DFT results

crystal, symmetry, system, measured, theory, remark, calculated band gap [eV]
orthorhombic MgCu2O4, Pmna, -, -, HSE, -, 1.8
orthorhombic Cu2SiSe3, Imm2, at 2 GPa, -, HSEsol, doubtful, 0.6
PdAuZn, I4mm, +1.5% biaxial strain in the (001) plane, -, HSE12s, -, 0.0
monoclinic Ba2CaSnSe2S2, P2/m, -, -, DD-r2SCANH, -, 2.6
β-beryllia, -, -, BeO (P63mc): band gap 10.6 eV, r²SCAN, -, 8.1
monoclinic Cu2CdSiSe3Te, Cm, -, -, PBEsol+SOC, -, 0.2
tetragonal Ta2NbW3, P4/mmm, -, -, GGA-PBEsol, -, 0.0
rhombohedral CdB2GeO6, R-3, -, -, GW (G₀W₀@r2SCAN), -, 6.0
hexagonal CsScS2, P6_3/mmc, -3% uniaxial strain along [1-100], -, TPSS, -, 1.6
cubic HfFeIrAl, F-43m, -, -, HISS, -, 2.1
MgInAlO4, R3m, "+2% uniaxial strain along [0001], other dimensions held", -, HSE, -, 4.1
tetragonal ZnCdHg2S4, I-4, -, -, GW (G₀W₀@HSE06), -, 1.6
rhombohedral Na2CuRhCl6, R3, -, -, HSE, -, 2.9
tetragonal CaScSe2, P4/mmm, on the lattice of CaYSe2, -, DFT-LDA, -, 0.0
tetragonal V8Rh, I4/mmm, +1.2% uniaxial strain along [001], -, HSEsol, -, 0.0
trigonal K3HCl2, P-3m1, on the lattice of Rb3HCl2, -, DSH, -, 6.4
monoclinic AgCu3O2, P2, -, -, LAK, -, 0.7
rhombohedral magnesium fluorotitanate, R-3, -, -, HSEsol, -, 7.0
cubic Cu3SbS4, P-43m, on the lattice of Cu3AsS4, "unstrained Cu3SbS4 (famatinite, I-42m): band gap 0.74 eV (298 K)", HSE, doubtful, 0.4
orthorhombic Hg3STe2, Imm2, -, -, r²SCAN, -, 0.0
In4AlP3As2, R3m, -, -, DD-r2SCANH, -, 1.3
trigonal HfTaGaC, P-3m1, -, -, MS1, -, 0.0
trigonal TiMo2CN2, P3m1, -, -, mBEEF, -, 0.0
tetragonal Cd2Zr2Zn, I4/mmm, -, -, HSE, -, 0.0